First-principles data

- OH-terminated m-HfO$_{2}$(-111) (terminal OH: 2.3 nm⁻², bridging OH: 2.3 nm⁻²), C atom (bonded to N and 3 C; one of 2 alike) of intact adsorbed W(NtBu)2(NMe2)2, coverage 0.57 per nm²: r²SCAN on r²SCAN+rVV10 geometries (remark: at best metastable, as a reacted form is lower) Bader atomic charge q(C) in the electronic ground state 0.47 e, C Bader charge (core-hole state, incl. hole charge) -0.66 e, core-hole-induced increase in the adsorbate's Bader electron count (overestimates CT) 0.14
- OH-covered amorphous SiO$_{2}$ (4.1 nm⁻²), etch step (*O)2SiF2 + HF(g) → (*O)SiF3 + *OH (HF breaking the Si-O back bond, with a neighbouring group of the surface as the proton's relay), at a site where one Si atom starts bonded to F at 1.58, F at 1.58, O at 1.59, O at 1.61 Å, 1.45 nm² cell: HSE06-D3(BJ)//r²SCAN+rVV10 (remark: r2SCAN+rVV10 missed its lab check on barriers; one patch of a glass that a learned potential made; one site of one small amorphous model; the surface is metastable, as it has a lower form) transition-state energy relative to the final state, E$_{TS}$ − E$_{FS}$ 2.24 eV
- Cl replacing Ru at the coincidence interface of RuAl(110) with O-terminated α-quartz SiO2(0001), solute coverage 1 atom per 1.26 nm², 10:6 coincidence cell, 0° rotation, SiO2 strained 1.1% and -1%: DFT (PBEsol) (remark: not checked against measurements; an idealized interface, with no sites tried inside the SiO2; the partner has distorted; the interface was relaxed in a higher electronic state; the solute relaxes over 1 Å off that site) ΔE$_{seg}$ for the lowest-energy segregation site, bulk RuAl substitutional reference (negative = attractive) -4.84 eV
- initially bare GaN(10-10), after adsorbing 6.1 HBr per nm², reaction HBr(g) → HBr(surface, split or whole), 0.99 nm² cell: r²SCAN+rVV10 (remark: not checked against measurements) average ΔE of reaction over the coverage range from zero to the present coverage -3.00 eV, coverage-averaged reaction energy, 4.1 nm⁻² → this coverage -2.25 eV